1. Ir3WTi4 in I4/mmm: PET-OMat-S (machine-learned potential) bulk elastic modulus 213 GPa
2. SnZnPb2Se4 in P2/m: PBEsol bulk elastic modulus 58 GPa
3. GaSc3 in Pm-3m: HSE06 bulk elastic modulus 67 GPa
4. Ga3AuSr2 in P-6m2: SevenNet-0 (machine-learned potential) bulk elastic modulus 31 GPa
5. Mo4N3 in Cmmm: PET-OMAD-S (machine-learned potential) bulk elastic modulus 335 GPa
6. Sn2SSeTe2 in C2: PBEsol bulk elastic modulus 22 GPa
7. TaNb2Pd3 in P4/mmm: MACE-MPA-0 (machine-learned potential) bulk elastic modulus 198 GPa
8. SnPb2MgS4 in P2/m: PBEsol bulk elastic modulus 63 GPa
9. AgAuBaGe2 in I-4m2: PET-OMat-S (machine-learned potential) bulk elastic modulus 59 GPa
10. Au2MoTa in Cmmm: PET-OMAD-S (machine-learned potential) bulk elastic modulus 219 GPa
11. CuAuIn4 in P4/mmm: PBEsol bulk elastic modulus 71 GPa
12. WScO4 in Cmmm: PBEsol bulk elastic modulus 214 GPa
13. MgS2 in Pnnm: r2SCAN bulk elastic modulus 66 GPa
14. LiNa3Cs2SbAs in Pm: PET-OMat-S (machine-learned potential) bulk elastic modulus 12 GPa
15. AlIn5As6 in R3: PBEsol bulk elastic modulus 58 GPa
16. V2NP in P63/mmc: PET-OMAD-S (machine-learned potential) bulk elastic modulus 225 GPa